Calculations on InMnP (P4/nmm) (on the lattice of MgMnP) with SOGGA yield a net spin moment of 0.2 μB/atom.
Calculations on LiMgBN$_{2}$ (I$\bar{4}$m2) with PBEsol yield a wavenumber of the lowest-lying optical phonon at the Brillouin zone centre (negative if imaginary) of 248.3 cm-1, an isotropic average of the lattice thermal conductivity tensor at 300 K of 30.97 W m-1 K-1, a phonon thermal conductivity perpendicular to the c-axis at 300 K of 35.33 W m-1 K-1, a c-axis lattice thermal conductivity at 300 K of 22.27 W m-1 K-1 and an average lattice thermal conductivity of the isotopically pure crystal at 300 K of 31.83 W m-1 K-1.
Calculations on K3SeO4H (P-43m) with r2SCAN (remark: without LO-TO splitting) yield a highest phonon wavenumber at q = 0 (without LO–TO splitting) of 854 cm-1.
With r2SCAN, we obtain for GaGeO$_{3}$ (P$\bar{3}$1m) (-2.4% axial strain in the [11$\bar{2}$0] direction) a V/N of 12 Å3/atom.
Calculations on Si3C (Imm2) (-4.5% biaxial strain in the (001) plane) with Tersoff (force field) yield a V/N of 14 Å3/atom.
With HSE06, we obtain for LaTiN$_{2}$ (P4/mmm) (remark: doubtful: it includes the strain energy of another functional's geometry) a formation energy from the elements of -1.4 eV/atom.
With optPBE-vdW, we obtain for Ag$_{4}$Al (I4/m) a formation energy from the elements of 0.0 eV/atom.
Calculations on chalcopyrite silver gallium sulfide (I$\bar{4}$2d) ((110)-plane biaxial strain: -3%) with r2SCAN yield an E$_{strain}$ of 12.70 meV per atom and an average in-plane stress (tensile positive) of -3.124 GPa.